Q: What does PET-OMat-S (machine-learned potential) give for tetragonal AgCl2Cu in P4/mmm, no. 123?
A: The atomic volume is 20 Å³ per atom.

Q: What does PW91 give for rhombohedral B2O6PbSi in R-3, no. 148?
A: The reciprocal of the direction-averaged inverse hole effective mass is 1.457 m_0.